Calculated properties

crystal & case & theory & IAO charge on the central Cd atom [e] & leaving Se atom charge (IAO) [e] \\
\hline
aqueous OH⁻ cleavage transition state of the Cd-Se bond in the Cd(OH)(H$_2$O)$_2$-SeH cluster model of CdSe & 3 further explicit waters, etchant at 1 mol/L, hydrolysis; at this point: Cd-Se breaks & ωB97M-V/SMD//B3LYP-D4 & 1.53 & -0.89 \\